Relaxed structures from a DFT study of interstitial H near the interface of Si2N2O on Si(001)

They can include metastable forms and reference structures, such as a clean host or a free molecule. Learned potentials proposed many of the starting structures, and made any amorphous part.

A periodic cell (H9N50O25Si161, net moment 1 μB), relaxed in HSE06:
245
Lattice="11.5491 0 0 0 11.5491 0 -0.0578 0.2343 28.0609" pbc="T T T"
N 11.357 0.206 0.143
O 7.337 7.53 0.097
N 3.474 3.364 0.377
Si 6.745 11.305 0.508
Si 9.496 3.889 0.717
Si 9.738 0.05 0.919
Si 1.393 0.343 0.904
Si 5.872 7.671 0.864
Si 1.343 7.774 0.908
Si 5.036 3.695 1.034
Si 10.457 7.803 1.019
Si 2.045 4.042 1.148
H 6.678 1.064 1.255
Si 9.601 5.857 2.087
Si 5.955 9.686 2.101
Si 1.876 9.819 2.05
Si 9.412 2.021 2.213
Si 5.554 5.753 2.191
Si 9.751 9.679 2.269
Si 1.565 2.124 2.422
Si 1.888 5.998 2.38
Si 5.516 2.01 2.514
Si 3.875 9.816 3.381
Si 7.614 5.825 3.453
Si 11.44 5.793 3.614
Si 7.768 9.64 3.58
Si 0.076 9.764 3.637
Si 3.551 2.037 3.72
Si 7.555 2.007 3.655
Si 11.24 2.054 3.734
Si 3.791 5.976 3.706
Si 3.746 0.067 4.945
Si 7.63 3.967 4.932
Si 7.654 7.72 4.919
Si 11.5 7.783 4.934
Si 3.832 7.948 4.925
Si 7.654 11.589 4.943
Si 11.463 0.099 5.023
Si 3.721 3.997 4.998
Si 11.41 3.96 5.058
Si 1.855 0.082 6.344
Si 5.704 0.085 6.278
Si 5.695 3.968 6.282
Si 1.886 7.816 6.291
Si 5.736 7.827 6.307
Si 9.569 7.771 6.313
Si 9.538 0.062 6.357
Si 1.822 3.96 6.353
Si 9.495 3.97 6.37
Si 5.721 2.033 7.629
Si 1.874 2.024 7.679
Si 9.543 2.017 7.682
Si 1.866 5.883 7.669
Si 5.696 5.873 7.659
Si 9.548 5.873 7.718
Si 1.841 9.713 7.692
Si 5.721 9.744 7.678
Si 9.538 9.693 7.705
Si 3.807 2.043 9.009
Si 7.62 2.026 9.029
Si 11.486 2.021 9.021
Si 3.78 5.84 9.031
Si 11.502 5.842 9.033
Si 7.609 5.86 9.049
Si 3.788 9.732 9.034
Si 7.617 9.741 9.069
Si 11.48 9.703 9.054
Si 3.789 7.774 10.347
Si 3.804 0.144 10.376
Si 7.628 0.137 10.42
Si 11.495 0.112 10.383
Si 3.784 3.924 10.43
Si 7.629 3.921 10.426
Si 11.507 3.92 10.419
Si 11.506 7.75 10.368
Si 7.608 7.788 10.378
Si 9.58 0.121 11.743
Si 1.883 0.178 11.732
Si 5.685 7.744 11.721
Si 9.57 7.749 11.666
Si 1.887 7.774 11.712
Si 5.696 0.144 11.781
Si 1.864 3.912 11.828
Si 5.703 3.897 11.802
Si 9.578 3.908 11.78
Si 5.669 9.694 12.996
Si 9.597 9.674 12.967
Si 1.886 9.757 12.963
Si 5.721 5.831 13.12
Si 1.899 5.884 13.126
Si 9.545 5.873 13.074
Si 9.63 1.994 13.19
Si 1.865 2.007 13.269
Si 5.695 2.023 13.262
Si 7.64 9.557 14.214
Si 3.752 9.707 14.348
Si -0.018 9.835 14.285
Si 11.47 5.999 14.395
Si 7.708 1.95 14.534
Si 3.831 5.81 14.515
Si 7.648 5.79 14.476
Si 3.768 1.992 14.713
Si 11.495 2.043 14.697
Si 7.638 11.378 15.6
Si 3.765 7.812 15.725
Si 7.581 7.764 15.736
Si -0.032 8.004 15.668
Si -0.011 4.192 15.848
Si 7.8 3.902 15.902
Si 3.78 11.447 15.915
Si 11.427 11.495 15.947
Si 3.798 4.007 16.084
Si 9.545 8.229 16.903
Si 5.829 10.694 16.899
Si 1.845 7.866 17.082
Si 5.641 8.181 17.067
Si 5.887 3.671 17.233
Si 9.355 11.12 17.16
Si 9.721 4.427 17.306
Si 1.794 4.642 17.319
Si 1.819 11.102 17.265
O 9.29 1.01 17.991
N 1.692 6.299 18.021
N 1.899 9.443 17.98
N 9.1 9.592 18.045
N 6.083 2.196 18.262
H 10.043 3.359 18.271
Si 9.77 6.582 18.446
O 5.324 7.262 18.431
O 1.498 3.497 18.477
N 1.941 0.656 18.609
N 6.306 4.689 18.627
Si 6.155 0.499 18.724
N 8.262 7.15 19.078
Si 1.742 2.207 19.415
Si 5.505 5.975 19.426
Si 8.855 1.463 19.472
Si 6.645 3.26 19.505
Si 8.308 8.844 19.466
N 11.031 7.028 19.621
N 4.868 11.213 19.611
Si 3.324 0.339 19.71
Si 1.127 6.544 19.674
Si 1.666 9.441 19.685
N 7.504 0.483 19.858
H 7.914 6.673 19.902
O 6.832 9.389 19.932
N 3.382 2.05 19.959
N 8.248 3.018 19.957
N 4.113 5.13 19.995
O 0.092 9.634 20.042
N 2.124 7.896 20.331
O 10.137 1.18 20.42
N 2.537 10.613 20.599
Si 4.126 3.413 20.658
Si 10.856 8.371 20.706
Si 5.528 10.01 20.75
O 5.716 3.117 20.844
N 1.352 5.308 20.784
O 6.268 6.466 20.836
N 0.825 2.49 20.928
N 9.24 8.763 20.924
Si 3.009 5.471 21.243
N 4.746 8.589 21.441
Si 7.515 0.325 21.569
Si 10.862 2.068 21.57
Si 8.45 3.252 21.67
O 10.059 3.491 21.772
Si 1.356 3.896 21.786
Si 3.092 8.126 21.799
N 3.071 3.877 21.877
N 6.052 11.131 21.985
H 7.705 4.416 22.129
Si 5.918 7.44 22.12
O -0.02 8.124 22.166
Si 2.442 10.768 22.271
N 8.743 10.959 22.288
N 8.069 1.75 22.465
N 3.08 6.58 22.514
Si 8.7 9.277 22.457
O 3.637 11.716 22.705
N 7.196 8.445 22.75
O 1.107 11.433 22.83
N 2.588 9.248 22.977
Si 5.151 0.32 23.211
N 10.782 1.413 23.185
Si 9.181 0.691 23.355
N 5.189 2.029 23.4
H 6.065 2.529 23.401
N 0.817 4.251 23.437
N 5.391 6.386 23.493
Si 11.099 8.033 23.723
H 6.847 8.749 23.658
Si 0.845 1.092 23.872
O 7.925 5.972 23.916
N 10.51 6.472 23.949
N 9.759 9.108 23.874
N 2.23 2.131 23.959
Si 3.781 5.975 23.998
Si 3.896 2.607 24.318
N 3.508 4.316 24.447
Si 11.318 5.083 24.422
Si 2.17 9.335 24.627
Si 1.906 3.679 24.673
Si 6.508 5.957 24.668
N 0.876 8.174 24.821
N 5.413 11.343 24.802
N 8.578 11.539 24.841
Si 9.205 5.908 24.854
H 1.709 10.655 24.931
N 9.889 4.33 25.027
H 5.191 10.407 25.109
Si 9.263 10.017 25.244
O 0.614 0.732 25.437
O 6.459 4.494 25.364
N 3.207 6.785 25.418
O 3.425 9.3 25.728
O 6.446 7.147 25.782
N 0.676 5.513 25.869
Si 1.509 6.968 25.874
N 4.16 2.073 25.992
Si 5.453 0.96 26.054
N 6.919 1.914 26.115
O 8.142 9.174 26.08
O 10.495 10.473 26.208
Si 8.322 0.938 26.282
N 9.837 1.722 26.285
N 1.655 3.239 26.34
O 8.909 6.66 26.265
Si 9.786 3.407 26.447
Si 11.02 0.463 26.513
Si 6.893 3.559 26.645
Si 7.719 7.717 26.609
Si 3.529 7.958 26.652
Si 2.963 2.446 27.164
Si 0.799 4.409 27.254
N 8.399 3.862 27.353
N 1.967 7.674 27.39
O 5.528 11.606 27.42
N 10.801 3.948 27.709
O 4.691 8.049 27.734
H 9.987 8.202 27.673
O 2.433 1.033 27.825
O 5.859 3.972 27.763
N 8.292 11.644 27.831

A periodic cell (H9N50O25Si161, net moment 1 μB), relaxed in HSE06:
245
Lattice="11.5491 0 0 0 11.5491 0 -0.0578 0.2343 28.0609" pbc="T T T"
N 11.365 0.227 0.148
O 7.344 7.496 0.096
N 3.476 3.346 0.364
Si 6.75 11.397 0.612
Si 9.506 3.904 0.719
Si 9.752 0.08 0.938
Si 1.404 0.344 0.904
Si 5.881 7.622 0.865
Si 1.353 7.771 0.909
Si 5.052 3.654 0.987
Si 10.467 7.805 1.017
Si 2.056 4.037 1.142
H 4.912 0.557 1.824
Si 1.886 9.816 2.047
Si 9.611 5.86 2.092
Si 5.955 9.638 2.103
Si 9.451 2.034 2.219
Si 5.567 5.697 2.203
Si 5.553 1.834 2.326
Si 9.755 9.683 2.259
Si 1.605 2.122 2.428
Si 1.903 5.993 2.376
Si 3.888 9.81 3.38
Si 7.626 5.794 3.457
Si 7.549 1.918 3.579
Si 11.454 5.788 3.612
Si 7.775 9.603 3.573
Si 0.083 9.76 3.629
Si 3.629 2.094 3.687
Si 11.275 2.056 3.736
Si 3.804 5.983 3.708
Si 3.777 0.099 4.909
Si 7.613 3.901 4.887
Si 7.664 7.692 4.919
Si 11.511 7.778 4.929
Si 3.841 7.952 4.927
Si 7.666 11.551 4.932
Si 11.481 0.095 5.016
Si 3.735 4.014 5.004
Si 11.421 3.958 5.058
Si 1.884 0.089 6.319
Si 5.718 0.079 6.269
Si 9.484 3.938 6.339
Si 5.708 3.961 6.279
Si 1.896 7.811 6.289
Si 5.746 7.82 6.306
Si 9.579 7.755 6.308
Si 9.552 11.599 6.345
Si 1.833 3.955 6.35
Si 5.732 2.025 7.624
Si 1.887 2.018 7.673
Si 9.551 2.002 7.673
Si 9.548 5.846 7.697
Si 1.877 5.878 7.666
Si 5.712 5.867 7.656
Si 1.861 9.718 7.675
Si 5.733 9.739 7.673
Si 9.549 9.682 7.696
Si 3.818 2.038 9.006
Si 7.63 2.021 9.024
Si 11.496 2.014 9.012
Si 3.792 5.834 9.026
Si 11.505 5.827 9.018
Si 7.622 5.855 9.046
Si 3.8 9.729 9.028
Si 11.496 9.703 9.039
Si 7.63 9.738 9.063
Si 3.8 7.77 10.342
Si 3.814 0.139 10.373
Si 7.638 0.133 10.417
Si 11.504 0.107 10.377
Si 3.794 3.919 10.427
Si 7.64 3.917 10.423
Si 11.516 3.913 10.413
Si 11.514 7.744 10.35
Si 7.621 7.785 10.373
Si 9.591 0.119 11.739
Si 1.892 0.175 11.728
Si 5.696 7.742 11.716
Si 9.583 7.75 11.66
Si 1.893 7.77 11.702
Si 5.705 0.142 11.779
Si 1.872 3.909 11.824
Si 5.713 3.894 11.799
Si 9.588 3.906 11.777
Si 5.678 9.691 12.993
Si 9.607 9.673 12.964
Si 1.891 9.753 12.958
Si 5.73 5.831 13.117
Si 1.906 5.883 13.122
Si 9.556 5.873 13.07
Si 9.64 1.993 13.188
Si 1.873 2.005 13.267
Si 5.704 2.022 13.26
Si 7.649 9.558 14.212
Si 3.759 9.707 14.344
Si -0.01 9.837 14.285
Si 11.479 6.002 14.394
Si 7.717 1.952 14.532
Si 3.839 5.811 14.512
Si 7.658 5.792 14.473
Si 3.775 1.993 14.711
Si 11.504 2.045 14.697
Si 7.647 11.379 15.599
Si 3.771 7.814 15.723
Si 7.59 7.765 15.735
Si -0.026 8.008 15.67
Si -0.005 4.197 15.849
Si 7.808 3.904 15.901
Si 3.787 11.448 15.912
Si 11.434 11.498 15.948
Si 3.804 4.01 16.082
Si 9.551 8.234 16.906
Si 5.836 10.698 16.9
Si 1.852 7.871 17.084
Si 5.647 8.185 17.064
Si 5.894 3.674 17.231
Si 9.361 11.125 17.163
Si 9.727 4.434 17.309
Si 1.8 4.647 17.321
Si 1.827 11.106 17.266
O 9.29 1.012 17.996
N 1.695 6.305 18.023
N 1.909 9.448 17.984
N 9.105 9.598 18.047
N 6.089 2.2 18.263
H 10.05 3.363 18.273
O 5.329 7.265 18.427
O 1.505 3.499 18.476
Si 9.775 6.591 18.453
N 1.947 0.658 18.613
N 6.311 4.694 18.625
Si 6.161 0.504 18.727
N 8.268 7.16 19.084
Si 1.746 2.21 19.416
Si 5.51 5.98 19.423
Si 8.857 1.467 19.477
Si 6.65 3.265 19.506
Si 8.312 8.853 19.472
N 11.034 7.042 19.629
N 4.874 11.22 19.615
Si 3.33 0.344 19.714
Si 1.129 6.554 19.676
Si 1.673 9.452 19.689
N 7.505 0.489 19.867
H 7.917 6.682 19.908
O 6.834 9.398 19.934
N 3.386 2.054 19.962
N 8.253 3.023 19.959
N 4.117 5.135 19.993
O 0.099 9.649 20.039
N 2.125 7.905 20.335
O 10.139 1.183 20.425
N 2.547 10.622 20.61
Si 4.13 3.418 20.657
Si 10.861 8.39 20.711
O 5.72 3.124 20.845
N 1.355 5.314 20.78
O 6.272 6.476 20.831
Si 5.532 10.019 20.756
N 0.827 2.495 20.927
N 9.244 8.78 20.93
Si 3.011 5.476 21.239
N 4.746 8.598 21.439
Si 7.514 0.336 21.58
Si 10.865 2.073 21.573
Si 8.453 3.262 21.672
O 10.063 3.497 21.772
Si 1.358 3.902 21.783
Si 3.095 8.13 21.801
N 3.073 3.882 21.874
N 6.052 11.138 21.998
H 7.711 4.428 22.127
Si 5.92 7.452 22.111
O -0.016 8.16 22.174
Si 2.448 10.77 22.285
N 8.741 10.972 22.303
N 8.07 1.763 22.471
N 3.082 6.583 22.511
Si 8.701 9.29 22.466
N 7.191 8.466 22.743
O 1.109 11.435 22.832
O 3.642 11.703 22.75
N 2.594 9.247 22.984
Si 5.161 0.318 23.239
N 10.785 1.421 23.188
Si 9.18 0.706 23.367
N 5.192 2.029 23.402
H 6.067 2.532 23.404
N 0.818 4.257 23.432
N 5.393 6.398 23.48
H 6.823 8.79 23.637
Si 11.105 8.058 23.732
Si 0.845 1.095 23.873
O 7.941 6.018 23.888
N 10.527 6.49 23.942
N 9.753 9.121 23.892
N 2.229 2.136 23.956
Si 3.786 5.979 23.992
Si 3.897 2.61 24.314
N 3.511 4.32 24.442
Si 11.323 5.096 24.417
Si 6.525 5.987 24.643
Si 2.189 9.343 24.637
Si 1.907 3.686 24.667
Si 9.213 5.933 24.837
N 0.88 8.197 24.834
N 5.436 11.355 24.839
H 1.75 10.673 24.934
N 8.575 11.562 24.858
N 9.887 4.352 25.02
H 5.202 10.423 25.151
O 6.501 4.519 25.324
Si 9.255 10.037 25.26
O 0.611 0.727 25.435
N 3.209 6.792 25.408
O 3.443 9.3 25.742
O 6.454 7.173 25.761
N 0.686 5.519 25.861
Si 1.514 6.977 25.87
N 4.159 2.081 25.987
Si 5.469 0.992 26.077
N 6.925 1.957 26.104
O 8.139 9.2 26.11
O 8.915 6.682 26.249
O 10.477 10.495 26.235
Si 8.322 0.978 26.294
N 9.845 1.748 26.284
N 1.649 3.24 26.332
Si 9.788 3.434 26.445
Si 11.02 0.483 26.52
Si 6.901 3.604 26.627
Si 7.722 7.728 26.607
Si 3.539 7.949 26.653
Si 2.954 2.439 27.15
Si 0.807 4.418 27.249
N 8.401 3.883 27.359
N 1.976 7.67 27.391
O 5.557 11.71 27.487
N 10.804 3.975 27.704
O 5.836 4.077 27.698
O 4.7 8.012 27.738
H 10 8.186 27.668
O 2.43 1.025 27.808
N 8.273 11.743 27.877

A periodic cell (H9N50O25Si161, charge -1), relaxed in HSE06:
245
Lattice="11.5491 0 0 0 11.5491 0 -0.0578 0.2343 28.0609" pbc="T T T"
O 7.337 7.472 0.104
N 11.36 0.234 0.156
N 3.486 3.316 0.365
Si 6.713 11.495 0.649
Si 9.505 3.895 0.733
Si 9.741 0.086 0.946
Si 1.404 0.342 0.912
Si 5.875 7.593 0.889
Si 1.354 7.764 0.922
Si 5.081 3.573 1.001
Si 10.466 7.803 1.03
Si 2.077 4.015 1.15
H 4.669 0.46 1.884
Si 5.691 1.622 2.101
Si 9.611 5.856 2.103
Si 5.942 9.643 2.068
Si 1.896 9.813 2.052
Si 9.454 2.033 2.24
Si 5.571 5.645 2.213
Si 9.75 9.687 2.264
Si 1.645 2.107 2.447
Si 1.919 5.98 2.379
Si 3.911 9.814 3.37
Si 7.624 5.796 3.47
Si 7.524 1.953 3.565
Si 3.743 2.135 3.588
Si 11.464 5.785 3.613
Si 7.754 9.613 3.558
Si 0.085 9.76 3.627
Si 11.296 2.054 3.728
Si 3.815 5.978 3.722
Si 3.803 0.149 4.856
Si 7.611 3.908 4.902
Si 7.663 7.707 4.915
Si 11.516 7.779 4.929
Si 3.839 7.963 4.923
Si 7.672 11.576 4.91
Si 11.492 0.098 5.013
Si 3.737 3.999 4.997
Si 11.428 3.954 5.059
Si 5.723 0.093 6.249
Si 1.916 0.107 6.285
Si 9.553 0.055 6.332
Si 9.489 3.944 6.34
Si 1.842 3.961 6.348
Si 5.702 3.974 6.282
Si 1.902 7.812 6.289
Si 5.744 7.827 6.302
Si 9.58 7.76 6.304
Si 5.737 2.032 7.616
Si 1.892 2.021 7.664
Si 9.556 2.005 7.669
Si 1.875 5.882 7.667
Si 5.712 5.877 7.656
Si 9.554 5.852 7.696
Si 1.873 9.736 7.656
Si 9.554 9.691 7.688
Si 5.736 9.754 7.66
Si 3.823 2.045 8.999
Si 7.633 2.027 9.019
Si 11.502 2.018 9.005
Si 3.792 5.844 9.025
Si 11.508 5.837 9.021
Si 7.625 5.862 9.043
Si 3.805 9.738 9.02
Si 11.506 9.716 9.026
Si 7.632 9.746 9.054
Si 3.801 7.781 10.338
Si 11.519 7.758 10.345
Si 3.816 0.147 10.369
Si 7.64 0.14 10.413
Si 11.507 0.114 10.373
Si 3.796 3.926 10.422
Si 7.643 3.923 10.419
Si 11.519 3.918 10.409
Si 7.624 7.794 10.368
Si 9.593 0.126 11.736
Si 1.894 0.182 11.726
Si 5.698 7.75 11.712
Si 1.895 7.78 11.701
Si 9.586 7.761 11.656
Si 5.707 0.147 11.776
Si 1.875 3.916 11.821
Si 5.715 3.9 11.796
Si 9.591 3.912 11.774
Si 5.679 9.697 12.993
Si 9.608 9.681 12.965
Si 1.893 9.761 12.959
Si 5.731 5.838 13.115
Si 1.907 5.89 13.118
Si 9.559 5.881 13.064
Si 9.641 1.999 13.186
Si 1.875 2.012 13.265
Si 5.705 2.028 13.258
Si 7.65 9.565 14.213
Si 3.76 9.713 14.345
Si -0.009 9.843 14.286
Si 11.48 6.008 14.393
Si 7.718 1.956 14.532
Si 3.84 5.817 14.511
Si 7.66 5.799 14.47
Si 3.776 1.998 14.711
Si 11.505 2.051 14.696
Si 7.645 11.385 15.602
Si 3.77 7.818 15.725
Si 7.591 7.77 15.735
Si -0.026 8.013 15.671
Si -0.005 4.202 15.849
Si 7.807 3.911 15.899
Si 3.787 11.453 15.915
Si 11.435 11.504 15.95
Si 3.803 4.016 16.083
Si 9.551 8.239 16.909
Si 5.835 10.701 16.903
Si 1.849 7.875 17.087
Si 5.647 8.187 17.066
Si 5.893 3.678 17.232
Si 9.36 11.13 17.165
Si 9.726 4.44 17.308
Si 1.798 4.651 17.324
Si 1.826 11.11 17.271
O 9.289 1.016 17.999
N 1.691 6.309 18.028
N 1.906 9.451 17.987
N 9.104 9.602 18.051
N 6.088 2.203 18.263
H 10.046 3.37 18.273
O 5.328 7.266 18.428
O 1.504 3.501 18.479
Si 9.774 6.596 18.457
N 1.943 0.661 18.617
N 6.311 4.697 18.627
Si 6.158 0.505 18.731
N 8.267 7.165 19.087
Si 1.743 2.214 19.422
Si 5.507 5.981 19.426
Si 8.856 1.469 19.482
Si 6.649 3.268 19.506
Si 8.311 8.858 19.477
N 11.03 7.044 19.636
N 4.869 11.22 19.614
Si 3.325 0.345 19.721
Si 1.126 6.556 19.683
Si 1.668 9.453 19.693
N 7.504 0.49 19.869
H 7.914 6.687 19.91
O 6.832 9.4 19.934
N 3.384 2.056 19.965
N 8.251 3.025 19.962
N 4.115 5.136 19.996
O 0.093 9.648 20.04
N 2.122 7.907 20.34
O 10.138 1.183 20.428
N 2.539 10.621 20.612
Si 4.128 3.418 20.664
Si 10.857 8.393 20.72
O 5.719 3.127 20.843
N 1.351 5.314 20.784
O 6.271 6.477 20.832
Si 5.53 10.02 20.758
N 0.823 2.497 20.931
N 9.241 8.785 20.936
Si 3.008 5.477 21.242
N 4.745 8.597 21.437
Si 7.513 0.337 21.585
Si 10.861 2.072 21.58
Si 8.449 3.261 21.678
O 10.058 3.497 21.774
Si 1.354 3.902 21.793
Si 3.094 8.132 21.807
N 3.069 3.884 21.875
N 6.048 11.142 21.993
H 7.707 4.429 22.129
Si 5.918 7.451 22.117
O -0.021 8.166 22.182
Si 2.444 10.772 22.289
N 8.738 10.974 22.311
N 8.067 1.763 22.475
N 3.082 6.583 22.513
Si 8.699 9.292 22.477
N 7.188 8.466 22.747
O 3.639 11.72 22.721
O 1.105 11.433 22.838
N 2.602 9.251 22.991
Si 5.153 0.331 23.228
N 10.78 1.419 23.192
Si 9.172 0.707 23.384
N 5.179 2.042 23.387
N 0.812 4.259 23.436
H 6.062 2.529 23.451
N 5.392 6.395 23.481
Si 11.102 8.061 23.744
H 6.838 8.757 23.659
Si 0.84 1.095 23.883
O 7.943 6.027 23.884
N 10.528 6.493 23.95
N 9.748 9.124 23.901
N 2.22 2.139 23.954
Si 3.784 5.976 23.999
Si 3.889 2.605 24.322
N 3.506 4.318 24.444
Si 11.32 5.096 24.427
Si 6.528 5.985 24.645
Si 2.196 9.342 24.65
Si 1.9 3.688 24.678
Si 9.209 5.934 24.841
N 0.882 8.198 24.838
N 5.432 11.364 24.817
H 1.761 10.675 24.939
N 8.565 11.565 24.871
N 9.882 4.354 25.024
H 5.262 10.417 25.126
O 6.517 4.514 25.315
Si 9.247 10.041 25.275
O 0.606 0.72 25.439
N 3.207 6.792 25.408
O 6.453 7.176 25.756
O 3.446 9.293 25.753
N 0.693 5.51 25.862
Si 1.513 6.974 25.877
N 4.153 2.066 25.982
Si 5.467 0.976 26.083
N 6.914 1.96 26.114
O 8.136 9.194 26.117
O 10.477 10.496 26.238
Si 8.315 0.981 26.323
N 9.843 1.751 26.275
N 1.647 3.232 26.336
O 8.909 6.679 26.251
Si 11.015 0.487 26.532
Si 9.782 3.435 26.453
Si 6.889 3.608 26.641
Si 7.715 7.724 26.619
Si 3.538 7.94 26.667
Si 2.952 2.423 27.155
Si 0.812 4.409 27.264
N 8.395 3.879 27.371
N 1.972 7.665 27.395
O 5.569 11.653 27.45
N 10.801 3.981 27.706
O 5.81 4.123 27.679
O 4.699 7.976 27.747
H 10.002 8.176 27.679
O 2.412 1.007 27.791
N 8.27 11.763 27.894

A periodic cell (H9N50O25Si161, charge -1), relaxed in HSE06:
245
Lattice="11.5491 0 0 0 11.5491 0 -0.0578 0.2343 28.0609" pbc="T T T"
N 11.37 0.207 0.137
O 7.338 7.546 0.103
N 3.476 3.35 0.381
Si 6.807 11.374 0.531
Si 9.5 3.871 0.732
Si 9.744 0.044 0.894
Si 1.402 0.348 0.91
Si 5.874 7.685 0.89
Si 1.342 7.775 0.922
Si 10.453 7.8 1.032
Si 5.044 3.527 1.121
H 7.059 1.133 1.187
Si 2.058 4.033 1.154
Si 9.596 5.849 2.095
Si 1.877 9.826 2.058
Si 5.947 9.761 2.094
Si 9.353 1.999 2.221
Si 5.557 5.703 2.174
Si 9.74 9.684 2.268
Si 5.383 1.639 2.396
Si 1.558 2.126 2.44
Si 1.896 5.994 2.384
Si 3.88 9.849 3.381
Si 7.598 5.821 3.454
Si 7.419 1.984 3.586
Si 11.44 5.792 3.614
Si 7.752 9.655 3.581
Si 0.067 9.771 3.635
Si 3.552 2.099 3.729
Si 11.207 2.053 3.715
Si 3.805 5.989 3.704
Si 3.72 0.111 4.936
Si 7.643 0.063 4.93
Si 7.591 3.93 4.89
Si 7.64 7.725 4.909
Si 11.491 7.786 4.932
Si 3.82 7.968 4.915
Si 11.45 0.108 5.021
Si 3.691 4.027 5.016
Si 11.391 3.953 5.051
Si 1.842 0.086 6.344
Si 5.688 0.091 6.262
Si 9.521 0.066 6.349
Si 5.677 3.976 6.275
Si 9.459 3.958 6.34
Si 1.878 7.818 6.289
Si 5.721 7.834 6.301
Si 9.553 7.773 6.305
Si 1.797 3.973 6.36
Si 5.707 2.037 7.619
Si 1.859 2.03 7.677
Si 9.531 2.02 7.675
Si 1.84 5.891 7.675
Si 5.683 5.878 7.652
Si 9.525 5.863 7.698
Si 1.825 9.716 7.689
Si 9.525 9.696 7.697
Si 5.707 9.753 7.669
Si 3.796 2.047 9.003
Si 7.607 2.03 9.021
Si 11.472 2.026 9.017
Si 3.764 5.843 9.024
Si 11.475 5.845 9.029
Si 7.595 5.864 9.042
Si 3.775 9.735 9.027
Si 7.604 9.745 9.061
Si 11.465 9.704 9.051
Si 3.777 7.777 10.341
Si 3.793 0.147 10.37
Si 7.618 0.141 10.414
Si 11.483 0.115 10.378
Si 3.773 3.927 10.424
Si 7.618 3.925 10.42
Si 11.493 3.924 10.417
Si 7.598 7.792 10.372
Si 11.487 7.752 10.367
Si 9.57 0.123 11.74
Si 1.873 0.18 11.728
Si 5.674 7.746 11.715
Si 1.874 7.775 11.706
Si 9.555 7.754 11.668
Si 5.686 0.146 11.776
Si 1.853 3.916 11.824
Si 5.693 3.9 11.797
Si 9.565 3.912 11.778
Si 5.661 9.696 12.992
Si 9.588 9.679 12.968
Si 1.877 9.759 12.959
Si 5.713 5.834 13.116
Si 1.891 5.887 13.123
Si 9.536 5.876 13.074
Si 9.622 1.997 13.187
Si 1.857 2.009 13.265
Si 5.687 2.025 13.257
Si 7.631 9.561 14.213
Si 3.745 9.709 14.345
Si -0.024 9.836 14.284
Si 11.464 6.001 14.393
Si 7.7 1.952 14.531
Si 3.825 5.813 14.512
Si 7.639 5.793 14.475
Si 3.761 1.994 14.709
Si 11.489 2.044 14.694
Si 7.632 11.38 15.6
Si 3.762 7.814 15.725
Si 7.576 7.767 15.736
Si 11.514 8.006 15.668
Si -0.013 4.194 15.846
Si 7.795 3.904 15.899
Si 3.774 11.449 15.913
Si 11.425 11.497 15.948
Si 3.796 4.009 16.081
Si 9.542 8.231 16.902
Si 5.823 10.698 16.901
Si 1.843 7.867 17.083
Si 5.638 8.184 17.069
Si 5.885 3.674 17.233
Si 9.351 11.122 17.158
Si 9.718 4.429 17.302
Si 1.795 4.643 17.317
Si 1.818 11.104 17.269
O 9.286 1.013 17.986
N 1.694 6.299 18.02
N 1.898 9.444 17.983
N 9.099 9.593 18.045
N 6.083 2.199 18.262
H 10.041 3.362 18.268
Si 9.772 6.583 18.445
O 5.325 7.265 18.435
O 1.502 3.496 18.474
N 1.944 0.657 18.613
N 6.307 4.693 18.627
Si 6.155 0.501 18.726
N 8.264 7.15 19.079
Si 1.747 2.21 19.416
Si 5.507 5.977 19.431
Si 8.857 1.466 19.469
Si 6.647 3.263 19.504
Si 8.312 8.843 19.469
N 11.036 7.026 19.616
N 4.872 11.214 19.618
Si 3.328 0.339 19.715
Si 1.133 6.543 19.675
Si 1.671 9.44 19.69
N 7.506 0.485 19.855
H 7.917 6.674 19.906
O 6.838 9.39 19.94
N 3.388 2.05 19.959
N 8.251 3.021 19.953
N 4.115 5.131 19.996
O 0.098 9.629 20.049
N 2.134 7.894 20.331
O 10.146 1.187 20.407
N 2.543 10.612 20.602
Si 4.13 3.413 20.661
Si 10.861 8.364 20.709
O 5.721 3.12 20.843
N 1.357 5.309 20.787
O 6.268 6.466 20.841
Si 5.534 10.011 20.76
N 0.832 2.495 20.926
N 9.246 8.758 20.922
Si 3.013 5.472 21.247
N 4.755 8.589 21.449
Si 7.522 0.324 21.568
Si 10.869 2.071 21.564
Si 8.455 3.252 21.668
O 10.064 3.493 21.762
Si 1.361 3.897 21.794
Si 3.1 8.124 21.804
N 3.075 3.878 21.877
N 6.062 11.131 21.992
H 7.71 4.415 22.127
Si 5.925 7.436 22.134
O -0.015 8.103 22.163
Si 2.451 10.766 22.277
N 8.757 10.958 22.27
N 8.081 1.748 22.457
N 3.091 6.579 22.517
Si 8.71 9.276 22.458
O 3.651 11.706 22.71
N 7.213 8.431 22.759
O 1.119 11.439 22.825
N 2.589 9.244 22.978
Si 5.163 0.321 23.224
N 10.794 1.413 23.174
Si 9.196 0.686 23.345
N 5.192 2.032 23.394
H 6.074 2.521 23.43
N 0.82 4.255 23.439
N 5.397 6.386 23.507
Si 11.103 8.023 23.725
H 6.899 8.686 23.694
Si 0.857 1.098 23.87
O 7.915 5.935 23.939
N 9.773 9.11 23.864
N 2.239 2.138 23.95
Si 3.786 5.976 24.009
N 10.502 6.468 23.955
Si 3.904 2.607 24.328
N 3.512 4.317 24.445
Si 11.321 5.084 24.431
Si 2.17 9.327 24.633
Si 1.911 3.681 24.68
Si 6.502 5.959 24.701
N 0.882 8.16 24.818
N 5.431 11.351 24.814
N 8.598 11.534 24.821
Si 9.203 5.896 24.869
H 1.697 10.644 24.925
N 9.898 4.326 25.033
H 5.231 10.411 25.122
Si 9.287 10.02 25.241
O 0.634 0.739 25.431
O 6.419 4.522 25.44
N 3.213 6.787 25.426
O 3.424 9.3 25.73
O 6.455 7.183 25.775
N 0.683 5.507 25.872
Si 1.515 6.963 25.885
N 4.172 2.073 25.992
Si 5.481 0.974 26.067
N 6.951 1.922 26.085
O 8.172 9.17 26.069
O 10.538 10.472 26.176
Si 8.347 0.932 26.264
N 9.86 1.723 26.259
N 1.664 3.237 26.341
O 8.905 6.654 26.275
Si 11.04 0.465 26.51
Si 9.796 3.402 26.454
Si 7.728 7.729 26.622
Si 6.896 3.547 26.683
Si 3.532 7.963 26.666
Si 2.973 2.441 27.174
Si 0.807 4.401 27.265
N 8.412 3.866 27.354
N 1.967 7.678 27.396
O 5.581 11.651 27.44
N 10.809 3.937 27.719
O 4.696 8.055 27.743
H 9.991 8.199 27.682
O 2.429 1.023 27.811
O 5.882 3.853 27.844
N 8.345 11.596 27.77
